DFT results

## GaAs [#216], S on As's site at the perfect screw dislocation, Burgers vector 1/2⟨110⟩, line along ⟨110⟩, core structure: glide set, reconstructed with a double period, one defect per 16.0 Å of line
DFT-r2SCAN results
nearest-neighbour distance of S in the bulk, charge state +1: 2.49 Å
net charge on the sulfur atom from Löwdin population analysis, for the bulk defect with total charge +1: -0.10 e

## Cu [Fm-3m], S on Cu's site at the 1/2⟨110⟩ edge dislocation, Burgers vector 1/2⟨110⟩, line along ⟨112⟩, glide plane (111), one defect per 8.7 Å of line
DFT-PBEsol results
distance between S and its closest neighboring atom in the bulk: 2.54 Å
Löwdin partial charge of S in bulk material: -0.65 e

## SiC [F-43m], S on C's site at the antiphase boundary on (110), after sliding sideways from the ideal structure, charge 0
DFT-r2SCAN results
remark: the charge may not stay on the guest
nearest-neighbour distance of S at the site closest to the fault plane: 1.795 Å
shortest bond length of S in the bulk-like region away from the fault: 2.203 Å
relaxation volume far from the fault: 9.6 Å³

## Mo [#229], S on Mo's site at the 1/2⟨111⟩ edge dislocation, b = 1/2⟨111⟩, ξ ∥ ⟨112⟩, (110) glide plane, defect repeated periodically every 7.7 Å along the line
DFT-PBEsol results
distance between S and its closest neighboring atom in the bulk: 2.55 Å
Löwdin partial charge of S in bulk material: -0.05 e

## W [#229], interstitial S at the 1/2⟨111⟩ edge dislocation, b = 1/2⟨111⟩, ξ ∥ ⟨112⟩, (110) glide plane, defect repeated periodically every 7.7 Å along the line
DFT-PBEsol results
distance between S and its closest neighboring atom in the bulk: 2.12 Å
Löwdin partial charge of S in bulk material: 0.38 e